At the r2SCAN meta-GGA level, a (100)-cut slab of Rb2AuCuTe2 (film thickness ~8 Å, plane indexed on the ordered lattice, Cs replacing the outermost Rb atoms) shows an electron affinity (EA) of 1.41 eV.
At the MACE-MPA-0 (machine-learned potential) level, Ca_Y in monoclinic Y2ScIn3Se6 [C2/m] (on 1 of 6 sublattice sites) shows a substitution energy E_sub of 0.62 eV.
At the DFT-LDA level, a (10-10)-oriented Na3As-type sodium phosphide surface (12.8 Å thick film) (remark: doubtful: it includes the strain energy of another functional's geometry) shows an E_surf of 0.85 J m⁻².
According to HSE06 hybrid DFT, triclinic In3Ga3PAs5 [P1] (remark: doubtful: it includes the strain energy of another functional's geometry) has an enthalpy of mixing ΔH_mix from the Cm end members Ga6PAs5 and In6PAs5 of 21.40 meV/atom.
According to DFT (PBEsol), Cs2SnHgBr6 [R-3] (remark: without LO-TO splitting) has a highest optical phonon frequency at Γ of 131 1/cm.
According to HSE06 hybrid DFT, Vac_Si^{0} in tetragonal Ta2VC2Si [I4mm] (supercell size: 30 atoms, reference: pure elements) (remark: doubtful: it includes the strain energy of another functional's geometry) has a defect formation energy of 1.42 eV.
According to HSE06 hybrid DFT, Zn3CdHg2S6 [P1] has a Debye temperature from elastic wave velocities of 251.4 K.
According to r2SCAN meta-GGA, a (101)-oriented tetragonal Zr5Ti4Ir4 surface [I4/m] (7.9 Å thick film) has an average nearest-neighbour interatomic distance of 2.567 Å, a vertical distance between the film's topmost and bottommost nuclei of 6.712 Å and a shortest interatomic distance d_min of 2.424 Å.
According to r2SCAN meta-GGA, a (110)-cut slab of IrNiCuAl (t ≈ 8 Å, outermost Al atoms replaced with Pt) has a DOS within ~0.2 eV of E_F of 0.961 states/eV per atom.
According to HISS, Ti_Fe in orthorhombic Ac2FeN3 [Immm] (on 1 of 6 sublattice sites) has a theoretical widest band gap in the vicinity of the Fermi level of 0.847 eV, a theoretical energy of the lowest unoccupied state relative to the highest occupied state of 0.847 eV and a largest single-site spin moment (m_max) of 2.805 μ_B.
According to DFT (PBEsol), Sc_i^{0} in tetragonal Sc2Sn3Bi [I41/amd] (24-site supercell) has a DOS within ~0.4 eV of E_F of 0.521 states/eV per atom.
At the MACE-MPA-0 (machine-learned potential) level, Hg_Ga in tetragonal Y2Zn4GaAl3 [P-4m2] (on 1 of 4 sublattice sites) shows a substitution energy E_sub of 0.51 eV.
At the r²SCAN+D3(BJ) level, V_Zn^{0} (next to 8 La, 2 Pt and 4 Zn) in monoclinic La6PtZn5 [C2/m] (supercell size: 36 atoms, reference: pure elements) shows a defect formation energy of 0.96 eV.
According to optB86b-vdW, trigonal V2W5C2N5 [P3m1] has a DOS within ~0.4 eV of E_F of 0.335 states/eV per atom.
According to r2SCAN meta-GGA, the (100) surface of CdHg2Zn2Te5 [I-4m2] (6.7 Å film) has a valence band maximum below the vacuum level of 5.18 eV.
At the DD-RSH-CAM level, tetragonal BeIn2GeN4 [I-42m] shows a theoretical energy band gap of 2.07 eV.